Simulation summary

Task: estimate the HSE06 result for Au on Zr's site in PbZrO3 (space group Pbam).
Answer: shortest Au–O separation, defect charge +1 2.00 Å, off-center displacement of Au (charge state +1) 0.10 Å, shortest Au–O separation, defect charge -1 2.01 Å, off-center displacement of Au (charge state -1) 0.09 Å, shortest Au–O separation, defect charge -3 2.00 Å and off-center displacement of Au (charge state -3) 1.12 Å

Task: estimate the rev-vdW-DF2//r2SCAN+rVV10 result for the etch step *RuO + *F → RuOF(g) (the Ru is an adatom, and takes F from the terrace) on F-covered Ru(0001) (4.0 F atoms per nm² on the terrace) (surface unit cell of 1.01 nm²) (remark: not checked against measurements; its electronic state is in doubt; the open-shell product is less sure).
Answer: reaction energy including product desorption 4.53 eV